formula, system, method, remark, result
CH3C(O)NCH2 on Ru(0001), -, rev-vdW-DF2, this method missed its lab check, "adsorption energy (negative if bound) -2.92 eV; formation energy (against CH4(g), NH3(g), H2O(g) and H2(g)) 2.02 eV"
MeOH adsorbed on bare wurtzite ZnO(10-10), "coverage 0.75 per nm², intact", RPBE-D3//r²SCAN+rVV10, -, adsorption energy (negative if bound) -1.32 eV
PCl3 on trimethylsilylated α-cristobalite SiO2(101) (2.4 OSiMe3 and 2.4 OH per nm²), "not dissociated, surface concentration 0.61E14 cm-2", ωB97M-V//r²SCAN+rVV10, "not checked against measurements; distant slab atoms move, so it may depend on the cell's size; one of several forms of this termination", adsorption energy (negative if bound) -0.45 eV
Co(tmeda)Cl2 adsorbed on Co/Si-terminated CoSi(100) precovered with 16.6 Si per nm², "1.56 nm² cell, tmeda: tetramethylethylenediamine", optB88-vdW//rev-vdW-DF2, the same calculation in rev-vdW-DF2 missed its lab check on clean surfaces; the surface itself rearranges; the layer rearranges into a lower form than its reference; an adsorbed state may be short-lived, adsorption energy (negative if bound) -3.04 eV
"TiCl4 adsorbed on Mo(110), with half a layer of O in threefold hollows (2×1)", "coverage 0.89 per nm², intact", rev-vdW-DF2, "not checked against measurements; partly dissociated, with a bond stretched by over 18%; at best metastable, as a reacted form is lower in r2SCAN+rVV10", adsorption energy (negative if bound) -1.75 eV
Me2AlCl adsorbed on the Ge(100)-(2×1) surface with each dimer atom capped by one H, "not dissociated, surface concentration 0.78E14 cm-2", ωB97M-V//r²SCAN+rVV10, "not checked against measurements; counts from the monomer, though the vapour can be largely dimers", adsorption energy (negative if bound) -0.72 eV
SiH4 on clean diamond(100) with an (2×1) reconstruction of unbuckled dimers, "not dissociated, surface concentration 0.99E14 cm-2", HSE06-D3//r²SCAN+rVV10, "the same calculation in r2SCAN+rVV10 missed its lab check; at best metastable, as a reacted form is lower in r2SCAN+rVV10", adsorption energy (negative if bound) -0.28 eV
"OH on mixed F/NH-terminated β-Si3N4(0001), 6.0 F and 6.0 NH per nm²", "not dissociated, surface concentration 0.67E14 cm-2", RPBE-D3//r²SCAN+rVV10, "not checked against measurements; the gap nearly closes, so it's sensitive to the cell and method; a bond of the surface opens", adsorption energy (negative if bound) -0.79 eV